First-principles data

Formula	System	Theory	Remark	Result
pristine Ru(0001)	band of the C-H stretch of CH bonded to two C and Ru (the higher in wavenumber of 2 such; 3 modes per cell) at the reacting site after the step aniline → NHPh* + H* (aniline dissociates at a bond to H), 1.0 nm² cell	PBEsol	not checked against measurements; the product may have lower forms	IR intensity per cell with the field normal to the surface 0.4 km/mol
α-cristobalite SiO2(101) slab bearing 4.9 single silanols (≡Si-OH) per square nanometer of surface	band of the bend of OH bonded to Si (mixed with the Si-O stretch of OH bonded to Si; motion of the slab's own bonds; 2 modes per cell) at the reacting site before the step O-H* + SiMe3(NEt2) → O-SiMe2(NEt2)* + CH4, 1.6 nm² cell	PBEsol	not checked against measurements; rough, from few k-points	absolute IR intensity A per cell (E ∥ surface, both directions summed) 230 km/mol
NH2/NH-terminated β-Si3N4(0001) (6.0 NH2 nm⁻², 6.0 NH nm⁻²)	band of the scissor of NH2 bonded to Si (2 modes per cell) at the reacting site after the step N-H* + Si(nPr)(OMe)3 → N-Si(nPr)(OMe)2* + MeOH, 1.5 nm² cell	PBEsol	not checked against measurements; the product may have lower forms	IR intensity per cell with the field normal to the surface 27 km/mol
bare Si(100), with buckled dimers (p(2×2))	band of the rock of CH3 bonded to Si (mixed with the antisymmetric Si-C stretch of CH3 bonded to Si; the 2nd highest in wavenumber of 3 such; one mode per cell) at the reacting site after the step SiMe3Cl → SiMe3* + Cl*, 1.2 nm² cell	PBEsol	not checked against measurements; the product may have lower forms	IR intensity per cell with the field normal to the surface 0.6 km/mol
hydroxylated α-Al2O3(0001) surface with 15.3 bridging OH groups per nm²	band of the rock of CH3 bonded to C (mixed with the twist of CH2 bonded to C and Zn; the higher in wavenumber of 2 such; one mode per cell) at the reacting site after the step O-SiMe3* + ZnEt2 → O-ZnEt* + SiMe3Et (earlier: SiMe3(NMe2) binds at O-H and loses NMe2 as HNMe2), 1.4 nm² cell	PBEsol	not checked against measurements; another conformer than in r2SCAN+rVV10; the product may have lower forms; rough, from few k-points	absolute IR intensity A per cell (E ∥ surface, both directions summed) 4.0 km/mol
pristine Mo(110)	band of the bend of SiH bonded to three Mo (the lower in wavenumber of 2 such; one mode per cell) at the reacting site after the step SiH4 → SiH3* + H*, 1.1 nm² cell	r2SCAN+rVV10	not checked against measurements; the product may have lower forms	IR intensity per cell with the field normal to the surface 1.1 km/mol
a-InGaZnO4 terminated by OH at an areal density of 6.9 nm⁻²	band of the bend of OH bonded to In and Zn (the lower in wavenumber of 2 such; one mode per cell) at the reacting site before the step O-H* + AlMe3 → O-AlMe2* + CH4, 1.2 nm² cell	rev-vdW-DF2	not checked against measurements; one small patch, and a learned potential made the glass; less sure, as it couples to atoms that were held	IR intensity per cell with the field normal to the surface 29 km/mol
aminated monoclinic HfO2(001) with 3.8 bridging NH2 and 3.8 bridging OH per square nanometre	band of the wag of NH2 bonded to two Hf (mixed with the twist of NH2 bonded to two Hf; 3 modes per cell) at the reacting site before the step N-H* + HfCl4 → N-HfCl3* + HCl, 1.1 nm² cell	PBEsol	not checked against measurements	IR intensity per cell with the field normal to the surface 3.4 km/mol
bare Al(111)	band of the C-C stretch of CH2 bonded to C and Ru (mixed with the C-C stretch of CH3 bonded to C; one mode per cell) at the reacting site after the step Ru(dmbd)(CO)3 → Ru(dmbd)(CO)2* + CO* (dmbd = 2,3-dimethylbutadiene), 1.1 nm² cell	rev-vdW-DF2	not checked against measurements; the product may have lower forms	IR intensity per cell with the field normal to the surface 0.0 km/mol
2×1-reconstructed (100) face of germanium with each row consisting of identically oriented SH–Ge–Ge–H dimers	band of the rock of CH3 bonded to Si (mixed with the antisymmetric Si-C stretch of CH3 bonded to Si; bend of SH bonded to Ge; the 2nd highest in wavenumber of 3 such; 2 modes per cell) at the reacting site after the step S-H* + SiMe3(NMe2) → S-SiMe3* + HNMe2, 1.3 nm² cell	PBEsol	not checked against measurements; the product may have lower forms; rough, from few k-points	absolute IR intensity A per cell (E ∥ surface, both directions summed) 28 km/mol